At the PBEsol level, the band of the bend of CH bonded to two C and Ru (mixed with the C-C stretch of CH bonded to two C and Ru; the 3rd highest in wavenumber of 4 such; 2 modes per cell) at the reacting site before the step O-H* + O-Ru(C5H5)* → (O)2Ru* + CpH (earlier: RuCp2 binds at O-H and loses Cp as CpH) on a-SiO2 (4.1 OH/nm²) (computational cell 1.5 nm² in area) (remark: not checked against measurements; one small patch, and a learned potential made the glass; rough, from few k-points) shows an IR intensity per cell summed over both in-plane directions of 52 km/mol.